Simulation summary

1. SrAu$_{6}$Ga$_{2}$ [C2/m]: DFT-r2SCAN avg. Bader vol. (Sr) 18.3 Å³, avg. Bader vol. (Au) 23.1 Å³, avg. Bader vol. (Ga) 14.7 Å³
2. Cs3AsSe4 [Pnma]: r2SCAN+rVV10 avg. Bader vol. (Cs) 39.2 Å³, avg. Bader vol. (As) 17.5 Å³, avg. Bader vol. (Se) 41.2 Å³
3. Hf$_{6}$AuSn [Pm$\bar{3}$]: DFT-r2SCAN avg. Bader vol. (Hf) 18.3 Å³, avg. Bader vol. (Au) 28.6 Å³, avg. Bader vol. (Sn) 27.9 Å³
4. MgAgIn$_{2}$ [I4/mmm]: DFT-r2SCAN avg. Bader vol. (Mg) 7.2 Å³, avg. Bader vol. (Ag) 24.0 Å³, avg. Bader vol. (In) 27.5 Å³
5. C4H11B10ClNO3Re [P1]: r2SCAN+rVV10 avg. Bader vol. (Cl) 32.9 Å³
6. Rb$_{3}$TlO$_{3}$ [C2/m]: DFT-r2SCAN avg. Bader vol. (Rb) 26.7 Å³, avg. Bader vol. (Tl) 21.2 Å³, avg. Bader vol. (O) 19.3 Å³
7. La8RuIr2Pd [P2/m]: DFT-r2SCAN avg. Bader vol. (La) 31.3 Å³, avg. Bader vol. (Ru) 36.6 Å³, avg. Bader vol. (Ir) 39.0 Å³, avg. Bader vol. (Pd) 38.5 Å³
8. KZrSnF$_{7}$ [Pmna]: DFT-r2SCAN avg. Bader vol. (K) 20.7 Å³, avg. Bader vol. (Zr) 9.3 Å³, avg. Bader vol. (Sn) 23.4 Å³, avg. Bader vol. (F) 14.4 Å³